Relaxed structures from a DFT study of Se on O's site in Zn2SnO4 (P4122)

They can include metastable forms and reference structures, such as a clean host or a free molecule. Learned potentials proposed many of the starting structures, and made any amorphous part.

A periodic cell (O63SeSn16Zn32, charge +2), relaxed in HSE06:
112
Lattice="6.133 6.133 -8.6148 6.133 -6.133 -8.6148 -6.133 6.133 -8.6148" pbc="T T T"
Zn 4.771 6.114 -23.74
O 4.489 6.005 -21.725
O 4.549 3.181 -21.632
O 7.769 3.15 -21.469
Zn 6.134 4.761 -21.533
Zn 3.917 7.666 -20.932
O 6.259 4.459 -19.484
O 2.946 4.555 -19.522
Sn 7.605 2.984 -19.42
O 6.201 1.533 -19.328
O 9.075 1.543 -19.273
O 2.935 1.606 -19.285
O 2.768 7.746 -19.343
Zn 4.61 4.411 -18.484
O 4.866 6.535 -17.856
O 1.567 0.095 -17.276
O 7.699 0.073 -17.264
O 7.714 2.923 -17.34
O 1.591 2.965 -17.319
O 1.728 6.223 -17.285
Sn 3.108 7.688 -17.3
O 1.6 9.096 -17.323
O 4.544 0.1 -17.168
O 10.691 0.088 -17.158
Zn 0.001 1.407 -17.226
Zn 6.125 1.391 -17.236
Sn 9.188 1.441 -17.207
Sn 3.053 1.463 -17.222
Zn 0.076 7.491 -17.205
O 4.525 2.979 -17.146
Zn 7.692 4.533 -16.134
Zn 1.569 4.6 -16.144
O 3.19 1.631 -15.166
O 6.026 1.62 -15.151
O 9.317 1.621 -15.156
O 3.299 7.644 -15.239
Zn 4.729 0.035 -15.074
O -0.08 1.59 -15.121
Sn -1.438 3.096 -15.113
Sn 4.67 3.115 -15.09
O 6.002 4.652 -15.073
O -0.025 7.687 -15.134
Sn -1.395 9.185 -15.063
O 3.194 -1.587 -14.988
O 6.056 -1.544 -15.007
O -0.047 4.559 -15.004
O 3.208 4.606 -14.956
Zn -1.35 6.128 -15.039
O -0.049 10.686 -15.01
Zn 4.711 6.198 -14.827
Zn 1.541 1.54 -13.995
Zn 7.623 1.567 -14.047
Zn 1.583 7.639 -14.003
O -1.64 3.217 -13.064
O 4.542 -2.93 -13.008
Sn 9.163 -1.498 -12.983
O 4.544 -0.069 -12.979
O 4.541 3.21 -13.017
O -1.565 6.038 -12.953
Sn 3.063 -1.455 -12.937
Zn 6.123 -1.356 -12.91
O 1.582 -0.084 -12.852
O 7.727 -0.05 -12.895
Zn -0.007 4.717 -12.889
Sn 3.05 4.658 -12.879
Zn 6.121 4.748 -12.904
O 1.574 6.026 -12.854
O 4.534 6.043 -12.86
O 7.692 -2.934 -12.825
O 7.688 3.211 -12.841
O 1.559 3.149 -12.727
Zn 4.57 1.551 -11.86
Zn -1.55 7.67 -11.846
O 2.97 -1.633 -10.864
O -3.225 4.543 -10.869
Sn 7.584 -3.047 -10.758
O 6.229 -1.546 -10.825
Zn 7.498 0.024 -10.779
Sn 7.486 3.111 -10.767
O 0.082 4.54 -10.778
O 2.947 4.544 -10.811
O 6.174 4.61 -10.81
O 6.22 -4.535 -10.7
Zn 1.609 -0.154 -10.683
Se -0.429 1.19 -10.722
O 6.152 1.589 -10.692
Sn 1.501 3.121 -10.654
Zn 1.38 6.126 -10.749
O 2.913 1.574 -10.637
Zn 4.621 -1.573 -9.689
Zn -1.581 4.623 -9.698
Zn 4.592 4.599 -9.642
O 4.643 0.047 -8.559
O 1.655 0.069 -8.606
Sn 3.183 1.42 -8.592
O 1.625 2.903 -8.624
O 4.545 -3.206 -8.535
O 4.593 2.928 -8.509
O -1.546 2.979 -8.489
Zn 0.281 1.438 -8.206
Zn -4.583 4.611 -7.54
Zn 1.555 4.621 -7.499
O 3.249 1.559 -6.536
O 3.2 -1.562 -6.379
Sn -1.447 3.114 -6.437
O 3.198 4.48 -6.405
O -0.086 1.585 -6.347
Zn 1.641 1.555 -5.314
Sn 3.044 -1.423 -4.318
O 1.554 -0.074 -4.246
Zn -1.536 1.577 -3.183
Zn 1.395 0.024 -2.141

A periodic cell (O63SeSn16Zn32, charge +1, net moment 1 μB), relaxed in HSE06 with forces of up to 0.24 eV/Å left:
112
Lattice="6.133 6.133 -8.6148 6.133 -6.133 -8.6148 -6.133 6.133 -8.6148" pbc="T T T"
Zn 4.765 6.123 -23.728
O 6.082 4.566 -23.619
O 4.495 6.016 -21.692
O 4.557 3.196 -21.622
Zn 6.128 4.762 -21.504
O 7.732 3.201 -21.447
Zn 3.949 7.688 -20.897
O 2.945 4.548 -19.499
Sn 7.585 3.02 -19.399
O 6.248 4.525 -19.425
O 2.93 1.586 -19.29
O 6.202 1.557 -19.333
O 9.075 1.569 -19.288
O 2.809 7.698 -19.306
Zn 4.595 4.573 -18.316
O 1.57 0.08 -17.281
O 7.712 0.069 -17.274
O 1.589 2.939 -17.32
O 7.723 2.917 -17.335
O 1.593 6.209 -17.276
O 1.605 9.071 -17.321
O 4.551 0.068 -17.185
O 10.702 0.089 -17.165
Zn 0.012 1.401 -17.227
Sn 3.065 1.445 -17.23
Zn 6.126 1.373 -17.239
Sn 9.198 1.44 -17.223
Zn 0.03 7.519 -17.216
Sn 3.08 7.576 -17.24
O 4.544 2.931 -17.14
O 4.571 6.197 -17.143
Zn 1.561 4.585 -16.152
Zn 7.696 4.527 -16.129
O 3.193 1.59 -15.169
O 9.327 1.611 -15.166
O 3.213 7.728 -15.179
Zn 4.732 0.001 -15.087
O -0.078 1.593 -15.119
O 6.037 1.571 -15.146
Sn -1.441 3.099 -15.117
Sn 4.679 3.071 -15.086
Zn -1.36 6.14 -15.054
O -0.053 7.708 -15.122
Sn -1.412 9.204 -15.059
O 3.201 -1.581 -14.994
O -0.057 4.567 -15.014
O 3.205 4.56 -14.982
O 6.056 4.562 -15.028
Zn 4.704 6.126 -15.042
Zn 1.549 1.573 -13.99
Zn 7.637 1.555 -14.042
Zn 1.568 7.686 -14
O -1.639 3.233 -13.079
O 4.546 -2.925 -13.024
Sn 9.168 -1.499 -12.955
O 4.549 -0.074 -12.978
O 4.557 3.212 -13.025
O -1.563 6.053 -12.961
O 4.564 6.07 -12.968
Sn 3.067 -1.453 -12.941
Zn 6.124 -1.377 -12.924
O 7.722 -0.064 -12.889
Zn 0.013 4.744 -12.908
Sn 3.08 4.704 -12.925
Zn 6.13 4.751 -12.931
O 1.587 6.066 -12.869
O 7.695 -2.941 -12.823
O 1.58 -0.062 -12.829
O 1.623 3.224 -12.811
O 7.733 3.183 -12.827
Zn 4.588 1.562 -11.866
Zn -1.555 7.682 -11.843
O 2.976 -1.623 -10.864
Se -0.252 1.38 -10.854
O -3.202 4.535 -10.875
Sn 7.587 -3.058 -10.756
O 6.217 -1.565 -10.828
Zn 7.485 0.007 -10.768
Sn 7.532 3.093 -10.758
O 0.114 4.59 -10.803
O 2.996 4.585 -10.849
O 6.202 4.594 -10.826
Zn 1.398 6.157 -10.775
O 6.212 -4.544 -10.714
Zn 1.637 -0.147 -10.657
O 6.173 1.592 -10.707
Sn 1.558 3.154 -10.733
O 2.959 1.577 -10.643
Zn 4.621 -1.553 -9.677
Zn -1.549 4.585 -9.712
Zn 4.618 4.598 -9.659
O 1.601 2.902 -8.679
O 1.649 0.054 -8.607
O 4.597 0.073 -8.557
Sn 3.129 1.456 -8.582
O 4.55 -3.202 -8.539
O -1.551 2.907 -8.539
O 4.58 2.946 -8.504
Zn 0.106 1.307 -8.373
Zn -4.579 4.586 -7.546
Zn 1.552 4.585 -7.529
O 3.23 1.583 -6.532
Sn -1.448 3.075 -6.463
O 3.204 -1.555 -6.386
O -0.074 1.571 -6.438
O 3.193 4.504 -6.389
O -0.08 4.561 -6.413
Zn 1.589 1.555 -5.356
Sn 3.053 -1.418 -4.324
O 1.563 -0.07 -4.254
Zn -1.537 1.566 -3.229
Zn 1.397 0.019 -2.152

A periodic cell (O63SeSn16Zn32), relaxed in HSE06:
112
Lattice="6.133 6.133 -8.6148 6.133 -6.133 -8.6148 -6.133 6.133 -8.6148" pbc="T T T"
Zn 4.761 6.122 -23.725
O 6.079 4.566 -23.621
O 4.483 6.017 -21.7
O 4.548 3.194 -21.62
Zn 6.128 4.805 -21.496
O 7.742 3.187 -21.443
Zn 4.053 7.685 -20.818
O 2.935 4.542 -19.498
Sn 7.577 3.032 -19.399
O 6.221 4.503 -19.436
O 2.927 1.583 -19.288
O 6.205 1.555 -19.331
O 9.077 1.577 -19.287
O 2.796 7.693 -19.304
Zn 4.591 4.581 -18.312
O 1.571 0.075 -17.277
O 7.715 0.078 -17.269
O 1.59 2.936 -17.319
O 7.724 2.922 -17.334
O 1.578 6.211 -17.275
O 1.581 9.067 -17.32
O 4.554 0.067 -17.186
O 10.7 0.087 -17.168
Zn 0.013 1.395 -17.221
Sn 3.068 1.438 -17.225
Zn 6.126 1.372 -17.241
Sn 9.199 1.445 -17.223
Zn 0.025 7.526 -17.215
Sn 3.078 7.576 -17.238
O 4.545 2.924 -17.142
O 4.513 6.154 -17.103
Zn 1.564 4.591 -16.151
Zn 7.698 4.541 -16.136
O 3.198 1.59 -15.167
O 9.326 1.615 -15.17
O 3.206 7.721 -15.166
Zn 4.735 -0.005 -15.086
O -0.078 1.593 -15.12
O 6.044 1.569 -15.142
Sn -1.439 3.096 -15.111
Sn 4.685 3.069 -15.086
Zn -1.364 6.142 -15.058
Zn 4.705 6.124 -15.053
O -0.054 7.705 -15.112
Sn -1.408 9.202 -15.054
O 3.21 -1.583 -14.993
O 3.203 4.545 -14.981
O -0.059 4.568 -15.015
O 6.061 4.555 -15.027
Zn 1.546 1.568 -13.968
Zn 7.647 1.553 -14.03
Zn 1.571 7.686 -13.998
O -1.641 3.236 -13.074
O 4.557 -2.936 -13.021
Sn 9.165 -1.495 -12.953
O 4.564 -0.081 -12.978
O 4.565 3.212 -13.024
O -1.567 6.055 -12.961
O 4.571 6.07 -12.974
Sn 3.076 -1.461 -12.947
Zn 6.127 -1.382 -12.928
O 1.611 -0.098 -12.905
O 7.711 -0.072 -12.891
Zn 0.015 4.746 -12.902
Sn 3.084 4.706 -12.931
Zn 6.132 4.746 -12.935
O 1.592 6.068 -12.871
O 7.695 -2.95 -12.826
O 1.631 3.24 -12.825
O 7.723 3.192 -12.83
Zn 4.587 1.556 -11.867
Zn -1.55 7.683 -11.84
O 2.962 -1.61 -10.867
O -3.208 4.537 -10.874
O 2.987 4.583 -10.856
Sn 7.582 -3.061 -10.758
O 6.212 -1.571 -10.825
Zn 7.482 0.007 -10.768
Se -0.211 1.418 -10.808
Sn 7.53 3.088 -10.758
O 0.116 4.619 -10.807
O 6.198 4.591 -10.824
Zn 1.405 6.159 -10.775
O 6.212 -4.551 -10.709
Zn 1.597 -0.107 -10.71
O 6.173 1.589 -10.714
Sn 1.534 3.14 -10.731
O 2.998 1.6 -10.645
Zn 4.604 -1.541 -9.682
Zn -1.538 4.566 -9.71
Zn 4.606 4.587 -9.661
O 1.659 2.945 -8.671
O 1.664 0.047 -8.606
O 4.598 0.075 -8.553
Sn 3.121 1.457 -8.59
O 4.55 -3.197 -8.538
O 4.595 2.942 -8.499
O -1.638 2.962 -8.496
Zn 0.075 1.288 -8.437
Zn -4.571 4.577 -7.535
Zn 1.558 4.585 -7.53
O -0.072 1.571 -6.478
O 3.236 1.582 -6.532
Sn -1.448 3.071 -6.467
O 3.205 -1.559 -6.382
O 3.196 4.503 -6.386
O -0.073 4.558 -6.41
Zn 1.58 1.552 -5.383
Sn 3.05 -1.418 -4.321
O 1.561 -0.066 -4.259
Zn -1.537 1.559 -3.228
Zn 1.398 0.011 -2.151

A periodic cell (O63SeSn16Zn32, charge +2, net moment 2 μB), relaxed in HSE06 with forces of up to 0.12 eV/Å left:
112
Lattice="6.133 6.133 -8.6148 6.133 -6.133 -8.6148 -6.133 6.133 -8.6148" pbc="T T T"
Zn 4.762 6.114 -23.739
O 6.085 4.563 -23.624
O 4.502 6.011 -21.7
O 4.566 3.194 -21.619
Zn 6.142 4.764 -21.534
O 7.727 3.21 -21.444
Zn 3.799 7.648 -20.983
O 2.943 4.546 -19.505
Sn 7.583 3.039 -19.396
O 6.256 4.605 -19.426
O 2.927 1.59 -19.294
O 6.198 1.58 -19.336
O 9.063 1.578 -19.29
O 2.807 7.712 -19.303
Zn 4.576 4.539 -18.342
O 1.568 0.081 -17.285
O 7.701 0.071 -17.291
O 1.587 2.943 -17.321
O 7.719 2.934 -17.337
O 1.622 6.207 -17.273
O 4.64 6.258 -17.265
O 1.601 9.076 -17.316
O 4.551 0.077 -17.189
O 10.695 0.089 -17.166
Zn 0.008 1.399 -17.23
Sn 3.059 1.444 -17.233
Zn 6.121 1.385 -17.244
Sn 9.193 1.44 -17.229
Zn 0.04 7.506 -17.208
Sn 3.075 7.603 -17.239
O 4.537 2.943 -17.149
Zn 1.556 4.581 -16.151
Zn 7.698 4.543 -16.13
O 3.192 1.603 -15.172
O 6.027 1.582 -15.159
O 9.32 1.608 -15.165
O 3.235 7.705 -15.181
Zn 4.73 0.006 -15.093
O -0.078 1.582 -15.119
Sn -1.436 3.087 -15.112
Sn 4.677 3.083 -15.094
O -0.043 7.698 -15.118
Sn -1.401 9.195 -15.058
O 3.199 -1.582 -14.994
O 6.057 -1.564 -15.024
O -0.052 4.552 -14.998
O 3.213 4.583 -14.987
O 6.046 4.584 -15.043
Zn -1.348 6.13 -15.04
Zn 4.716 6.142 -15.022
Zn 7.615 1.557 -14.065
Zn 1.548 1.561 -14.001
Zn 1.572 7.677 -13.991
O -1.637 3.19 -13.054
O 4.543 -2.923 -13.015
Sn 9.173 -1.506 -12.963
O 4.555 -0.068 -12.983
O 4.553 3.215 -13.029
O 4.562 6.073 -12.959
Sn 3.075 -1.447 -12.947
Zn 6.132 -1.364 -12.922
O 7.748 -0.045 -12.886
Zn 0.016 4.72 -12.904
Sn 3.083 4.708 -12.921
Zn 6.13 4.759 -12.932
O -1.551 6.031 -12.946
O 1.578 6.052 -12.852
O 7.694 -2.937 -12.826
O 1.587 -0.053 -12.812
O 1.616 3.193 -12.777
O 7.742 3.168 -12.826
Zn 4.603 1.561 -11.876
Zn -1.562 7.673 -11.846
O 2.985 -1.623 -10.864
O -3.208 4.53 -10.867
Sn 7.579 -3.059 -10.759
O 6.222 -1.558 -10.833
Zn 7.488 0.006 -10.761
Se -0.372 1.31 -10.812
Sn 7.517 3.096 -10.753
O 0.101 4.507 -10.796
O 2.998 4.583 -10.845
O 6.195 4.594 -10.831
Zn 1.38 6.154 -10.774
O 6.21 -4.544 -10.713
Zn 1.695 -0.131 -10.68
O 6.169 1.587 -10.698
Sn 1.591 3.146 -10.712
O 2.948 1.567 -10.642
Zn 4.636 -1.565 -9.675
Zn -1.569 4.592 -9.698
Zn 4.624 4.603 -9.653
O 1.605 2.896 -8.674
O 1.637 0.074 -8.638
Sn 3.151 1.442 -8.568
O 4.547 -3.206 -8.535
O 4.607 0.058 -8.549
O -1.546 2.917 -8.525
O 4.582 2.938 -8.505
Zn 0.154 1.391 -8.33
Zn -4.58 4.596 -7.549
Zn 1.554 4.604 -7.522
O 3.237 1.573 -6.523
O 3.209 -1.566 -6.375
O -0.074 1.575 -6.414
Sn -1.446 3.085 -6.447
O 3.195 4.49 -6.395
Zn 1.598 1.549 -5.337
Sn 3.057 -1.427 -4.312
O 1.567 -0.081 -4.252
Zn -1.541 1.566 -3.218
Zn 1.392 0.019 -2.154

A periodic cell (O63SeSn16Zn32, charge +4), relaxed in DD-RSH-CAM with forces of up to 0.37 eV/Å left:
112
Lattice="6.133 6.133 -8.6148 6.133 -6.133 -8.6148 -6.133 6.133 -8.6148" pbc="T T T"
Zn 4.784 6.119 -23.881
Zn 6.34 4.569 -21.789
O 4.613 3.261 -21.655
Sn 3.089 4.614 -21.518
O 7.762 3.211 -21.422
O 4.735 6.1 -21.305
Zn 3.432 7.807 -21.082
Se 5.373 6.276 -19.663
O 2.908 4.533 -19.478
O 6.063 4.661 -19.475
Sn 7.654 3.06 -19.396
O 2.932 1.617 -19.282
O 9.074 1.606 -19.29
O 6.231 1.668 -19.347
O 2.865 7.743 -19.222
Zn 4.23 4.559 -18.017
O 7.726 2.981 -17.37
O 1.562 0.097 -17.292
O 7.71 0.118 -17.295
Zn 6.103 1.408 -17.265
O 1.598 2.95 -17.327
O 1.606 9.078 -17.294
O 4.548 0.084 -17.205
O 10.693 0.132 -17.239
Sn 3.049 1.432 -17.222
Sn 9.2 1.475 -17.244
O 1.62 6.221 -17.244
Zn 0.022 7.517 -17.205
Sn 3.079 7.613 -17.175
O 4.514 2.913 -17.096
O 4.584 6.244 -17.052
Zn 1.524 4.583 -16.119
Zn 7.668 4.596 -16.14
O 3.186 1.582 -15.168
O 5.998 1.568 -15.181
O 9.353 1.582 -15.171
Zn 4.718 -0.006 -15.113
O -0.113 1.569 -15.118
Sn -1.445 3.095 -15.102
Sn 4.658 3.058 -15.053
O -0.095 7.731 -15.126
O 3.215 7.767 -15.141
Sn -1.452 9.207 -15.107
O -0.081 10.703 -15.101
O 3.242 -1.579 -14.983
O 6.082 -1.556 -14.986
O 3.189 4.534 -14.962
O 6.043 4.535 -15.001
O -0.086 4.561 -14.996
Zn -1.378 6.14 -15.045
Zn 4.726 6.143 -15.002
O 9.41 -1.5 -14.934
Zn 7.583 1.559 -14.167
Zn 1.535 1.55 -14.008
Zn 1.552 7.645 -14.014
O -1.634 3.196 -13.063
O 4.574 -2.917 -13.009
O 4.613 -0.068 -12.956
O 4.544 3.231 -13.014
O -1.564 6.053 -12.953
O 4.536 6.061 -12.97
Sn 3.157 -1.452 -12.949
Zn 6.167 -1.378 -12.911
O 1.632 -0.128 -12.866
Zn -0.008 4.704 -12.903
Sn 3.058 4.708 -12.934
Zn 6.109 4.779 -12.92
O 1.556 6.038 -12.855
O 7.732 -2.892 -12.814
O 7.988 0.066 -12.85
O 7.881 3.057 -12.787
O 1.6 3.176 -12.741
Zn 4.667 1.59 -11.876
Zn -1.554 7.687 -11.832
O 2.955 -1.587 -10.876
O -3.205 4.544 -10.874
O 3.002 4.649 -10.865
O 6.232 4.574 -10.859
Sn 7.564 -3.069 -10.754
O 6.244 -1.543 -10.842
Zn 1.83 0.042 -10.821
O 0.104 4.499 -10.796
Zn 1.382 6.197 -10.797
O 6.227 -4.546 -10.729
Zn 7.518 0.018 -10.704
O 6.215 1.598 -10.678
O 2.938 1.668 -10.653
Sn 7.558 3.105 -10.712
Sn 1.623 3.24 -10.719
Zn 4.649 -1.538 -9.663
Zn -1.565 4.565 -9.688
Zn 4.649 4.627 -9.702
O 1.563 0.13 -8.755
O 1.54 2.906 -8.733
Zn 6.147 -4.696 -8.638
O 4.551 0.104 -8.557
Sn 3.09 1.466 -8.572
O 4.541 -3.187 -8.521
O -1.506 2.883 -8.502
O 4.501 2.971 -8.519
Zn 0.078 1.401 -8.337
Zn -4.527 4.606 -7.577
Zn 1.55 4.66 -7.508
O 3.184 1.637 -6.547
O 3.195 -1.562 -6.372
O -0.071 1.591 -6.395
Sn -1.422 3.085 -6.437
Zn 1.57 1.55 -5.315
Sn 3.071 -1.418 -4.314
O 1.569 -0.106 -4.252
Zn -1.529 1.549 -3.23
Zn 1.42 0.018 -2.157

A periodic cell (O63SeSn16Zn32, charge +3, net moment 1 μB), relaxed in DD-RSH-CAM with forces of up to 0.13 eV/Å left:
112
Lattice="6.133 6.133 -8.6148 6.133 -6.133 -8.6148 -6.133 6.133 -8.6148" pbc="T T T"
Zn 4.759 6.116 -23.744
O 4.492 5.989 -21.721
O 4.553 3.185 -21.636
Zn 6.149 4.744 -21.565
O 7.747 3.19 -21.441
Zn 3.76 7.636 -21.026
O 2.946 4.538 -19.538
O 6.275 4.577 -19.457
Sn 7.612 3.028 -19.4
O 2.935 1.614 -19.277
O 6.21 1.592 -19.333
O 9.062 1.577 -19.268
O 2.787 7.756 -19.303
Zn 4.585 4.324 -18.503
O 4.833 6.48 -17.837
O 1.566 0.11 -17.28
O 7.7 0.095 -17.285
O 7.719 2.942 -17.347
O 1.602 2.961 -17.333
O 1.705 6.235 -17.274
Sn 3.05 7.7 -17.261
O 1.586 9.106 -17.324
O 4.54 0.102 -17.18
O 10.682 0.112 -17.158
Zn 0 1.423 -17.225
Zn 6.12 1.401 -17.238
Sn 3.049 1.457 -17.224
Sn 9.188 1.458 -17.216
Zn 0.05 7.506 -17.209
O 4.523 2.951 -17.139
Zn 1.558 4.591 -16.14
Zn 7.695 4.55 -16.122
O 3.189 1.633 -15.179
O 5.999 1.619 -15.161
O 9.312 1.623 -15.165
O 3.295 7.656 -15.234
Zn 4.716 0.029 -15.085
O -0.094 1.592 -15.117
Sn -1.445 3.088 -15.106
Sn 4.657 3.112 -15.093
O 5.994 4.634 -15.066
O -0.046 7.696 -15.127
Sn -1.407 9.187 -15.063
O 3.192 -1.597 -14.982
O 6.043 -1.555 -15.018
O -0.063 4.545 -14.993
O 3.213 4.603 -14.954
Zn -1.355 6.122 -15.03
O -0.068 10.683 -15.017
Zn 4.718 6.196 -14.823
Zn 7.591 1.565 -14.079
Zn 1.539 1.543 -13.999
Zn 1.553 7.649 -13.977
O -1.652 3.185 -13.059
O 4.53 -2.926 -13.021
Sn 9.17 -1.513 -12.986
O 4.548 -0.08 -12.984
O 4.541 3.221 -13.032
Sn 3.073 -1.454 -12.943
Zn 6.133 -1.361 -12.914
O 7.769 -0.038 -12.887
Zn 0.002 4.687 -12.893
Sn 3.069 4.681 -12.897
Zn 6.129 4.737 -12.903
O -1.556 6.007 -12.94
O 4.543 6.044 -12.869
O 7.698 -2.927 -12.82
O 1.589 -0.074 -12.806
O 7.726 3.181 -12.823
O 1.574 6.017 -12.837
O 1.597 3.16 -12.716
Zn 4.609 1.554 -11.878
Zn -1.555 7.655 -11.854
O 2.99 -1.637 -10.876
O -3.219 4.532 -10.873
Sn 7.587 -3.052 -10.762
O 6.25 -1.549 -10.831
Zn 7.511 0.02 -10.767
Sn 7.505 3.11 -10.764
O 0.109 4.461 -10.773
O 2.991 4.578 -10.834
O 6.201 4.599 -10.818
Zn 1.38 6.154 -10.76
O 6.232 -4.528 -10.702
Zn 1.722 -0.131 -10.677
Se -0.58 1.053 -10.676
O 6.178 1.595 -10.692
Sn 1.61 3.16 -10.675
O 2.917 1.58 -10.627
Zn 4.648 -1.574 -9.68
Zn -1.577 4.614 -9.695
Zn 4.628 4.622 -9.639
O 1.627 2.902 -8.671
O 1.653 0.097 -8.624
O 4.628 0.062 -8.556
Sn 3.183 1.429 -8.572
O 4.539 -3.204 -8.519
O -1.542 2.921 -8.498
O 4.578 2.929 -8.5
Zn 0.292 1.468 -8.206
Zn -4.594 4.628 -7.541
Zn 1.552 4.64 -7.507
O 3.244 1.57 -6.538
O 3.208 -1.572 -6.359
O -0.098 1.59 -6.359
Sn -1.452 3.11 -6.435
O 3.193 4.472 -6.398
Zn 1.626 1.545 -5.301
Sn 3.054 -1.439 -4.308
O 1.569 -0.099 -4.245
Zn -1.536 1.578 -3.176
Zn 1.404 0.025 -2.146

A periodic cell (O63SeSn16Zn32, charge +2), relaxed in DD-RSH-CAM with forces of up to 0.17 eV/Å left:
112
Lattice="6.133 6.133 -8.6148 6.133 -6.133 -8.6148 -6.133 6.133 -8.6148" pbc="T T T"
Zn 4.76 6.114 -23.737
O 4.48 5.99 -21.726
O 4.541 3.18 -21.642
O 7.777 3.149 -21.455
Zn 6.133 4.752 -21.536
Zn 3.911 7.659 -20.935
O 2.947 4.543 -19.533
O 6.272 4.451 -19.484
Sn 7.614 2.986 -19.417
O 6.22 1.54 -19.33
O 2.935 1.613 -19.274
O 9.075 1.553 -19.262
O 2.768 7.751 -19.331
Zn 4.615 4.407 -18.493
O 4.86 6.556 -17.858
O 1.573 0.112 -17.274
O 7.707 0.091 -17.261
O 7.724 2.924 -17.349
O 1.599 2.964 -17.331
O 1.728 6.242 -17.283
Sn 3.1 7.7 -17.299
O 1.602 9.098 -17.334
O 4.539 0.116 -17.17
O 10.685 0.105 -17.157
Zn 0.002 1.418 -17.224
Zn 6.126 1.4 -17.236
Sn 3.054 1.47 -17.223
Sn 9.19 1.451 -17.208
Zn 0.069 7.507 -17.207
O 4.519 2.976 -17.138
Zn 7.69 4.544 -16.133
Zn 1.564 4.604 -16.144
O 3.302 7.648 -15.251
O 3.19 1.637 -15.178
O 6.007 1.623 -15.151
O 9.317 1.627 -15.165
Zn 4.717 0.032 -15.075
O -0.096 1.596 -15.119
Sn -1.447 3.096 -15.111
Sn 4.66 3.114 -15.091
O 5.99 4.639 -15.065
O -0.044 7.694 -15.132
Sn -1.407 9.185 -15.064
O 3.194 -1.596 -14.975
O 6.04 -1.554 -15.009
O -0.065 4.554 -15.006
Zn -1.362 6.127 -15.041
O -0.068 10.679 -15.014
O 3.209 4.596 -14.947
Zn 4.708 6.197 -14.819
Zn 7.612 1.561 -14.053
Zn 1.536 1.534 -13.994
Zn 1.572 7.635 -14
O -1.652 3.215 -13.075
O 4.536 -2.932 -13.019
Sn 9.163 -1.506 -12.982
O 4.541 -0.087 -12.977
O 4.534 3.21 -13.028
O -1.571 6.022 -12.952
Sn 3.065 -1.465 -12.935
Zn 6.125 -1.369 -12.91
O 1.59 -0.103 -12.854
O 7.735 -0.064 -12.895
Zn -0.007 4.708 -12.89
Sn 3.055 4.653 -12.884
Zn 6.123 4.735 -12.901
O 1.581 6.009 -12.854
O 4.533 6.029 -12.862
O 7.701 -2.934 -12.815
O 7.7 3.206 -12.83
O 1.571 3.153 -12.714
Zn 4.577 1.545 -11.86
Zn -1.544 7.663 -11.846
O 2.97 -1.639 -10.873
O -3.225 4.536 -10.88
Sn 7.591 -3.049 -10.759
O 6.246 -1.553 -10.823
Zn 7.509 0.024 -10.778
Sn 7.499 3.109 -10.769
O 0.105 4.535 -10.775
O 2.956 4.544 -10.825
O 6.193 4.601 -10.81
O 6.236 -4.53 -10.7
Zn 1.617 -0.159 -10.685
Se -0.44 1.192 -10.712
O 6.169 1.596 -10.694
Sn 1.524 3.132 -10.654
Zn 1.394 6.131 -10.749
O 2.907 1.582 -10.626
Zn 4.627 -1.568 -9.688
Zn -1.572 4.627 -9.699
Zn 4.603 4.607 -9.643
O 1.659 0.088 -8.605
O 4.635 0.066 -8.561
Sn 3.179 1.428 -8.59
O 1.637 2.909 -8.637
O 4.539 -3.205 -8.523
O 4.584 2.926 -8.499
O -1.564 2.983 -8.476
Zn 0.285 1.463 -8.212
Zn -4.588 4.617 -7.538
Zn 1.551 4.629 -7.497
O 3.248 1.567 -6.547
O 3.201 -1.568 -6.368
O -0.099 1.59 -6.357
Sn -1.456 3.11 -6.436
O 3.195 4.472 -6.394
Zn 1.629 1.548 -5.312
Sn 3.045 -1.431 -4.318
O 1.561 -0.091 -4.246
Zn -1.531 1.569 -3.18
Zn 1.406 0.023 -2.14
